DFT results

Compound & Space group & Case & Functional & Remark & Result & observed \\
\hline
calcium mercury fluoride Ca$_2$HgF$_6$ & Immm & - & LDA & - & calculated smallest direct gap 2.901 eV & - \\
rock-salt ZnO & - & -1.5% uniaxial strain along [111] & HISS & - & calculated smallest direct gap 5.072 eV & unstrained ZnO (P63mc): band gap 3.4 eV (0 K) \\
magnesium lutetium aluminum oxide MgLuAlO$_4$ & Imma & - & r2SCAN+D3(BJ) & - & volume 11.4 Å³ per atom & - \\
Al4N2PAs & Pm & - & WC & - & density of states within about 0.2 eV of the Fermi level 0.082 states/eV per atom & - \\
Ti5ZnAl4 & P4/mmm & - & HSE06 & doubtful: it includes the strain energy of another functional's geometry & formation energy -0.39 eV per atom & - \\
Cr$_3$Ru intermetallic & Immm & - & SevenNet-l3i5 (machine-learned potential) & without LO-TO splitting & highest zone-center phonon 303 cm⁻¹ & - \\
HfNb2Te6 & P-31m & - & r2SCAN+D3(BJ) & - & density 7.488 g/cm³; mean distance to the nearest neighbour 2.816 Å; lattice constant a 6.518 Å; lattice constant c 6.810 Å; mean distance from Hf to its 6 nearest neighbours 2.842 Å; mean distance from Nb to its 6 nearest neighbours 2.813 Å & - \\
ordered Sn$_{0.25}$Ge$_{0.75}$ & R3m & +0.5% biaxial strain in the (0001) plane & GFN1-xTB (tight binding) & - & volume 26.4 Å³ per atom & - \\
Ga$_2$BP$_3$ & Cmc2$_1$ & +1.5% uniaxial strain along [010], other dimensions held & LC-ωPBE & - & calculated smallest direct gap 6.697 eV & - \\
CrNi$_2$Ag intermetallic & P4/mmm & - & HSE06 & - & density of states within about 0.2 eV of the Fermi level 0.532 states/eV per atom; mean Fermi velocity 4.248 10⁵ m/s & - \\
calcium aluminum sulfide Ca$_2$Al$_2$S$_5$ & Ima2 & - & r2SCAN & - & density 2.569 g/cm³; mean distance to the nearest neighbour 2.400 Å; lattice constant a 16.80 Å; lattice constant b 6.914 Å; lattice constant c 6.552 Å; mean distance from the S site to its first shell of neighbours 2.340 Å & - \\
cesium lithium mercury fluoride CsLiHgF$_6$ & P3m1 & - & r2SCAN & doubtful: two programs disagree under PBEsol & volume 19.5 Å³ per atom & - \\